Computed values

With r²SCAN, we obtain for amorphous Ge25Sb9Se66 (remark: a learned potential made the glass) a DC dielectric constant of 9.36. Calculations on non-crystalline (In₂O₃)₀.₄₇₁(SiO₂)₀.₃₀₉(WO₃)₀.₂₂₁ with r²SCAN (remark: a learned potential made the glass) yield a DC dielectric constant of 15.7. Calculations on non-crystalline Ge₂₂Te₅₂Se₂₆ with r²SCAN (remark: a learned potential made the glass) yield a DC dielectric constant of 17.9. With r²SCAN, we obtain for non-crystalline Hf₀.₅Y₀.₃₉Si₀.₁₁O₁.₄₇₅N₀.₂₂ (remark: a learned potential made the glass) a DC dielectric constant of 17.7. Calculations on non-crystalline Si₀.₆₅Y₀.₃₅O₀.₄₈₂N₀.₈₉₅ with r²SCAN (remark: a learned potential made the glass) yield a DC dielectric constant of 12.9. With r²SCAN, we obtain for non-crystalline (Y₂O₃)₀.₉(Al₂O₃)₀.₁ (remark: a learned potential made the glass) a DC dielectric constant of 16.0. Calculations on non-crystalline Ge₄₅As₈Se₂₈S₁₉ with r²SCAN (remark: a learned potential made the glass) yield a DC dielectric constant of 16.3. Calculations on non-crystalline Ge₂₆Te₄₀Se₃₄ with r²SCAN (remark: a learned potential made the glass) yield a DC dielectric constant of 13.9. Calculations on non-crystalline (ZnO)₀.₇₁₈(In₂O₃)₀.₂₅(Ga₂O₃)₀.₀₃₂ with r²SCAN (remark: a learned potential made the glass) yield a DC dielectric constant of 15.1. Calculations on non-crystalline Si₃₃Sb₂₀Te₃₂Se₁₅ with r²SCAN (remark: a learned potential made the glass) yield a DC dielectric constant of 14.8. Calculations on non-crystalline Si₆₄C₁₇N₁₄O₅ (ρ = 2.610 g/cm³) with r²SCAN (remark: a learned potential made the glass) yield a DC dielectric constant of 14.4. Calculations on non-crystalline (HfO₂)₀.₉₃₆(La₂O₃)₀.₀₆₄ with r²SCAN (remark: a learned potential made the glass) yield a DC dielectric constant of 19.3.